Simulation summary

Formula; System; Functional; Result
bare W(110); "reaction [C2H3O2]* + HfCl4 → Cl* + [C2H3O2]HfCl3* at a full inhibitor layer of acetic acid (bound by AcOH → C2H3O2* + ½ H2; 7.4 per nm²), less one molecule per cell,, 1.48 nm² cell"; r2SCAN+rVV10; "r‡(Hf–O) for the reacting atoms 2.19 Å; r‡(Hf–Cl) for the reacting atoms 2.67 Å; r‡(Cl–W) for the reacting atoms 3.76 Å; r‡(O–W) for the reacting atoms 3.10 Å"
clean ruthenium (0001) surface; "reaction [C2H3O2]* + HfCl4 → Cl* + [C2H3O2]HfCl3* at a full inhibitor layer of acetic acid (bound by AcOH → C2H3O2* + ½ H2; 7.6 per nm²), 1.57 nm² supercell"; r2SCAN+rVV10; "r‡(Hf–O) for the reacting atoms 1.95 Å; r‡(Hf–Cl) for the reacting atoms 3.31 Å; r‡(Cl–Ru) for the reacting atoms 3.40 Å"